1T-manganese diselenide by HSE06 -> average DOS within approximately ±0.2 eV of the Fermi level 0.239 states/eV per atom, spin polarisation of the electronic states near the Fermi level 93.07 %, largest local magnetic moment (spin contribution) 3.779 μ_B [measured: MnSe2 (cubic, Pa-3): ordered moment 5 μB (for Mn, 4.2 K)]
BaRhSnGe2 (I4mm), on the lattice of BaNiSnGe2 by HSE06 -> average DOS within approximately ±0.2 eV of the Fermi level 0.286 states/eV per atom
VGeSb (I4mm) by N12 -> average DOS within approximately ±0.2 eV of the Fermi level 0.548 states/eV per atom, average vF 3.192 10⁵ m/s, arithmetic mean of the Voigt and Reuss shear moduli 88.77 GPa, polycrystalline Young's modulus (Hill) 216.6 GPa, elastic stiffness coefficient c11 240.8 GPa, elastic stiffness coefficient c12 85.33 GPa
Ta3Nb2W (Cmmm) by r2SCAN -> average DOS within approximately ±0.2 eV of the Fermi level 1.138 states/eV per atom
Y3RhZn2 (P4/mmm) by vdW-DF3-opt1 -> average DOS within approximately ±0.2 eV of the Fermi level 0.733 states/eV per atom
Ta2MoAu (Fm-3m) by PBEsol -> average DOS within approximately ±0.2 eV of the Fermi level 0.701 states/eV per atom, average vF 4.126 10⁵ m/s
Mo3N2 (R-3c) by r²SCAN+D3(BJ) -> average DOS within approximately ±0.2 eV of the Fermi level 0.547 states/eV per atom
hexagonal close-packed vanadium by SCAN -> average DOS within approximately ±0.2 eV of the Fermi level 1.672 states/eV per atom, average vF 3.308 10⁵ m/s, E − E_bcc 261.5 meV per atom
Pt2CuAl (Cmmm) by optPBE-vdW -> average DOS within approximately ±0.2 eV of the Fermi level 0.298 states/eV per atom, average vF 7.543 10⁵ m/s, energy difference ΔE with respect to the P4/mmm phase 37.58 meV per atom
NbPt4 (I4/m) by r2SCAN -> average DOS within approximately ±0.2 eV of the Fermi level 0.958 states/eV per atom
Hf2CN (Pmma), at the lattice parameters of Nb2CN by r2SCAN -> average DOS within approximately ±0.2 eV of the Fermi level 0.244 states/eV per atom
Al4NAs3 (Amm2), under biaxial strain of +1% in the (010) plane by r²SCAN+rVV10 (remark: doubtful: the average over energy may be far from the value at the Fermi level itself, and can even change the other way) -> average DOS within approximately ±0.2 eV of the Fermi level 0.083 states/eV per atom
Sc2S (P-3m1) by vdW-DF-cx -> average DOS within approximately ±0.2 eV of the Fermi level 0.985 states/eV per atom, average vF 2.167 10⁵ m/s
SbAlB2P4 (Pm) by r²SCAN+SOC -> average DOS within approximately ±0.2 eV of the Fermi level 0.144 states/eV per atom
Cr2InB2 (Cmmm), +3% uniaxial strain along [010] by HSE06 -> average DOS within approximately ±0.2 eV of the Fermi level 0.501 states/eV per atom, E_strain 6.046 meV per atom, σ (uniaxial, tension positive) 5.913 GPa
D022 VNi3 by PBEsol -> average DOS within approximately ±0.2 eV of the Fermi level 0.662 states/eV per atom, average vF 2.736 10⁵ m/s
NbFeNiSi2 (I-4m2), on the lattice of ZrFeNiSi2 by PBEsol -> average DOS within approximately ±0.2 eV of the Fermi level 0.651 states/eV per atom
NiSi (nickel monosilicide) (Pmmn), +1.5% shear deformation between [010] and [100] by SCAN -> average DOS within approximately ±0.2 eV of the Fermi level 0.256 states/eV per atom, average vF 6.076 10⁵ m/s, E_strain 1.044 meV per atom, shearing stress 2.003 GPa
B3AlAsSb3 (R3m) by TM -> average DOS within approximately ±0.2 eV of the Fermi level 0.213 states/eV per atom
Ti2ZnGe3 (Amm2), +2% biaxial strain in the (100) plane by LDA (VWN) -> average DOS within approximately ±0.2 eV of the Fermi level 0.521 states/eV per atom
Mg2La2Cu2Si3Ge (C2) by HSE06 -> average DOS within approximately ±0.2 eV of the Fermi level 0.304 states/eV per atom
Sc2GaSi2 (P4/mbm) by PBEsol -> average DOS within approximately ±0.2 eV of the Fermi level 0.340 states/eV per atom, arithmetic mean of the Voigt and Reuss shear moduli 68.24 GPa, polycrystalline Young's modulus (Hill) 167.3 GPa, elastic stiffness coefficient c11 161.7 GPa, elastic stiffness coefficient c12 80.70 GPa, elastic stiffness coefficient c13 61.65 GPa
ScFeGa5 (P4/mmm) by HSE06 -> average DOS within approximately ±0.2 eV of the Fermi level 0.304 states/eV per atom
HfNbO4 (I-4m2), under 16 GPa by vdW-DF3-opt2 -> average DOS within approximately ±0.2 eV of the Fermi level 0.507 states/eV per atom